Experimentally, CoSbS (P213) has a density of 7.08 g/cm³ (ullmannite type, high-pressure modification, 298 K, X-ray density). Within r2SCAN, cubic CoSbS in P2_13 is found to have a G of 93.0 GPa, a Young's modulus of 221 GPa, a Poisson ratio of 0.19, a density ρ of 7.12 g/cc, a bulk modulus (K) of 119 GPa and a universal anisotropic index of 0.12.

Within r2SCAN, orthorhombic La2Pd9In intermetallic in Cmmm is found to have an absorption cross section per unit volume of a small sphere in water from 400 to 700 nm of 17 μm²/μm³ and an absorption cross section per unit volume of a small sphere in water from 700 to 1350 nm of 4.3 μm²/μm³.

CaPd4SnP2 in P4/mmm was studied in r2SCAN, where its lightness (L*) equals 75, its color coordinate a* equals 3, its colour coordinate b* equals 16 and its C* equals 17.

tetragonal FePt2 intermetallic in I4/mmm was studied in r2SCAN, where its absorption cross section per unit volume of a small sphere in water from 400 to 700 nm equals 13 μm²/μm³ and its absorption cross section per unit volume of a small sphere in water from 700 to 1350 nm equals 3.3 μm²/μm³.

Within r2SCAN, orthorhombic Mg2Ir2Si (magnesium iridium silicide) in Immm is found to have a DOS at the Fermi level (SOC included) of 0.37 per eV per atom and a SOC-corrected cohesive energy of 4.78 eV per atom.

Within r2SCAN, tetragonal Ti5Ir4In intermetallic in P4/mmm is found to have a lightness (L*) of 79, a color coordinate a* of -2, a colour coordinate b* of 0.00 and a C* of 2.

monoclinic CaYAl3O7 (calcium yttrium aluminum oxide) in P2_1 was studied in r2SCAN, where its bandgap pressure coefficient αP equals 26.7 meV/GPa, its computed ∂Eg/∂(ln V) equals -3.27 eV, its computed hydrostatic deformation potential of the lowest direct gap (dE/d ln V) equals -2.66 eV and its bulk modulus (K) equals 123 GPa.

Within r2SCAN, CdGaSbO5 in C2/c is found to have an occupation n_4d per Cd atom of 9.9, a centre of gravity of the occupied Cd 4d states with respect to the top of the valence band of -6.18 eV, an occupation n_4s per Ga atom of 0.5, a centre of gravity of the occupied Ga 4s states with respect to the top of the valence band of -5.52 eV, an occupation n_4p per Ga atom of 0.8 and a centre of gravity of the occupied Ga 4p states with respect to the top of the valence band of -3.32 eV.

Within r2SCAN, hexagonal YCo3Al2 intermetallic in P6/mmm is found to have an imaginary part of the interband dielectric function at 3 eV of 8.7 and an imaginary part of the interband dielectric function at 5 eV of 7.0.

triclinic NaTl2TiCl6 (sodium thallium titanium chloride) in P-1 was studied in r2SCAN+U+rVV10, where its computed energy gap equals 1.68 eV.

rhombohedral Ti3VFe8 intermetallic in R3m was studied in r2SCAN, where its magnetic moment per atom equals 1.03 Bohr magnetons per atom.

Within r2SCAN, orthorhombic ZrCrMn intermetallic in Imma is found to have an avg. Bader charge (Zr) of 1.16 e, an avg. Bader charge (Cr) of -0.42 e and an avg. Bader charge (Mn) of -0.74 e.

Within r2SCAN + SOC, tetragonal ZnMgGeO4 in P4_122 is found to have an Eg (r2SCAN+SOC) of 3.53 eV.

La5Mg4Al in P4/mmm was studied in r2SCAN (remark: metallic, and in good metals electrons carry most of the heat), where its bulk/shear modulus ratio equals 1.68, its longitudinal sound velocity equals 3.83 km s⁻¹, its shear wave velocity equals 2.20 km s⁻¹, its Debye velocity equals 2.45 km s⁻¹, its Debye temperature θD equals 232 K and its amorphous limit of the lattice thermal conductivity equals 0.47 W m-1 K-1.

Within r2SCAN, tetragonal Fe4Rh5Au intermetallic in P4/mmm is found to have a lightness (L*) of 82, a color coordinate a* of 0.00, a colour coordinate b* of -1 and a C* of 1.

Within r2SCAN, orthorhombic WMoIrPt intermetallic in Pmmm is found to have a DOS at the Fermi level (SOC included) of 0.52 per eV per atom.

Within r2SCAN, tetragonal Nb2Co2Al intermetallic in P4/mbm is found to have an electric field gradient Vzz at Nb of 8.31 ×10²¹ V/m², an EFG asymmetry (Nb) of 0.24, an unsigned quadrupole coupling constant (QCC) of Nb of 64.3 MHz, a frequency of the uppermost Nb NQR line of 10.7 MHz, an electric field gradient Vzz at Co of 7.05 ×10²¹ V/m² and an EFG asymmetry (Co) of 0.21.

Within r2SCAN, PtCu5Ga2 in Pbam is found to have a distance between nearest copper atoms of 2.54 Å, a closest Cu–Ga contact distance of 2.56 Å and a closest Pt–Ga contact distance of 2.59 Å.

orthorhombic HgAg2SiTe2Se2 in Fmm2 was studied in r2SCAN+rVV10, where its G equals 12.9 GPa, its Young's modulus equals 35.6 GPa, its Poisson ratio equals 0.38, its density ρ equals 6.31 g/cc, its bulk modulus (K) equals 48.7 GPa and its universal anisotropic index equals 1.2.

monoclinic Y6SiAs2S3 in C2/m was studied in r2SCAN, where its real part of the relative permittivity at 633 nm equals 4.9 and its imaginary dielectric function ε2(633 nm) equals 6.0.

Within r2SCAN, monoclinic ordered ScPtGa1.5Al0.5 in Cm is found to have an imaginary part of the interband dielectric function at 3 eV of 13 and an imaginary part of the interband dielectric function at 5 eV of 8.8.

Within r2SCAN+rVV10, C22H30N4O2 in P-1 is found to have a hole effective mass along a direction 11° from [1−1−1] of 3.6 mₑ, a hole effective mass at 25° from the normal to the bc plane of 26 mₑ and a hole effective mass along a direction 13° from [1−11] of 46 mₑ.

orthorhombic Pb2CuPaS5 (lead copper protactinium sulfide) in Cmc2_1 was studied in r2SCAN, where its V/N equals 24.1 Å3/atom.

Within r2SCAN, Tl2UZrO6 in Fm-3m is found to have a ΔEf of -2.66 eV per atom.